Calculated properties

HfO2(-111) (monoclinic, hydroxylated, 2.3 terminal OH nm⁻² + 2.3 bridging OH nm⁻²), C atom (in C5H7O2; bonded to H and 2 C) of reacted acetylacetone (enol) (split into C5H7O2 (on Hf) and H (on O)), coverage = 0.76/nm2
functional: PBEsol ΔSCF on r2SCAN+rVV10 geometries
remark: its lab check passed, but had no case like this; other products may be lower
core-level C 1s binding energy (from the vacuum level of the adsorbate-free surface, calibrated to one measured line): 289.58 eV

InGaZnO4 in a low-density amorphous state at 5.53 g/cm³, O atom (bonded to 3 In and 1 Zn; 3.53 Å from the defect) at an O vacancy (charge 0; the missing O was bonded to 1 Ga and 2 Zn; nearest metals Ga at 1.4 Å, Zn at 1.8 Å, Ga at 2.9 Å, Zn at 3.1 Å and Ga at 3.8 Å)
functional: LAK on r2SCAN geometries
remark: such values missed their lab check; a learned potential made the glass
quadrupole coupling C_Q of ¹⁷O: -2.13 MHz

Ru thermal ALD on Ru(10-15) with Ru(cymene)(chd) as precursor and HCOOH as co-reactant, doses: 10 Pa for 2 s then 100 Pa for 10 s, with 5 s purges, chd: 1,3-cyclohexadiene, cymene: p-cymene
functional: a mean-field microkinetic model on RPBE//rev-vdW-DF2 (worse than guessing on published processes)
remark: this model missed its lab check; every site acts as a step edge in the model; the precursor already loosens a ligand as it lands; the model has no sink for the precursor's carbon, so any that stays limits growth; unlimited, CVD-like growth from an endless supply of gas
net Ru growth per cycle (200 °C): 32 atoms/nm²
net Ru growth per cycle (300 °C): 34000 atoms/nm²

CHCHC(O)CCHC* + O* → CCHC(O)CCHC* + OH* step on the (110) surface of Mo
functional: harmonic transition-state theory on r2SCAN+rVV10//rev-vdW-DF2
remark: the same calculation in rev-vdW-DF2 missed its lab check on barriers
log10 of the forward rate constant in s⁻¹ (200 °C, per site at unit coverages): -2.7
log10 of the forward rate constant in s⁻¹ (300 °C, per site at unit coverages): 0.1
log10 of the forward rate constant in s⁻¹ (400 °C, per site at unit coverages): 2.0
log10 of the backward rate constant in s⁻¹ (300 °C, per site at unit coverages): 8.8

amorphous SiO2 surface bearing 4.1 OH groups per nm², reaction [C6H5N]H* + MoO2Cl2 → [C6H5N]MoO2Cl* + HCl at a full inhibitor layer of aniline (bound by aniline + OH* → C6H6N* + H2O; 3.4 per nm²), 1.45 nm² of surface per supercell
functional: r2SCAN+rVV10
remark: one patch of a glass that a learned potential made; the slab has a lower form
reacting H-Cl distance at the transition state: 1.44 Å
reacting Mo-N distance at the transition state: 2.11 Å
reacting N-H distance at the transition state: 1.55 Å
reacting Mo-Cl distance at the transition state: 2.80 Å

β-Si3N4(0001) with 6.0 NH2 and 6.0 NH per nm², band of the umbrella of CH3 bonded to N (mixed with the antisymmetric deformation of CH3 bonded to Si; 2 modes per cell) at the reacting site after the step N-H* + SiMe2(NMe2)2 → N-SiMe2(NMe2)* + HNMe2, 1.5 nm² cell
functional: rev-vdW-DF2
remark: such values missed their lab check in r2SCAN+rVV10; the product may have lower forms
harmonic wavenumber (intensity-weighted mean): 1409 cm-1

one Zn atom on free-standing graphene with a divacancy whose 4 rim atoms are replaced by N and O in turn
functional: HSE06+rVV10 on r2SCAN+rVV10 geometries
remark: not checked against measurements; leaving the opening costs more
barrier to pass through the sheet from its deepest site: 0.67 eV